{"formula": "MgRhZn", "case": "(001) film, about 14 Å thick (on the ordered crystal's own axes), with Ag for the outermost Mg", "xc": "mBEEF", "average DOS within approximately ±0.2 eV of the Fermi level [states/eV per atom]": 0.353}
{"formula": "wurtzite CdO(11-20)", "case": "9.1-Å-thick slab", "xc": "LDA", "remark": "doubtful: it includes the strain energy of another functional's geometry", "surface energy per unit area [J/m²]": 0.98, "expt.": "CdO (Fm-3m): mean surface energy = 0.5 J/m² (rough surface enthalpy from heat of dissolution of powder, heat of solution calorimetry)"}
{"formula": "CuIr₂O₆", "sg": "#136", "case": "F at the O position (F_O) (site 1 of 2), 1 out of 24", "xc": "LDA", "average DOS within approximately ±0.4 eV of the Fermi level [states/eV per atom]": 0.674}
{"formula": "AuPdPt₂Mg₄", "sg": "#166", "case": "neutral vacant Mg site (Va_Mg) (14-fold site), 32-atom host supercell", "xc": "rev-vdW-DF2", "average DOS within approximately ±0.4 eV of the Fermi level [states/eV per atom]": 0.356}
{"formula": "Pd₄NiIr₄", "sg": "#44", "xc": "HSE06", "formation energy per atom [eV atom⁻¹]": 0.18}
{"formula": "CuAg₄La₅(101)", "sg": "#123", "case": "14.5-Å-thick slab", "xc": "r2SCAN+rVV10", "surface energy per unit area [J/m²]": 1.11}
{"formula": "PbTe3", "sg": "P4/nmm", "case": "(100) surface, 13.4 Å film", "xc": "r2SCAN+rVV10", "remark": "doubtful", "work function Φ [eV]": 4.55}
{"formula": "Y₄AsP₂", "sg": "#11", "case": "neutral vacant P site (Va_P), 28-atom supercell, referenced to the pure elements", "xc": "r2SCAN", "ΔEf [eV]": 4.27}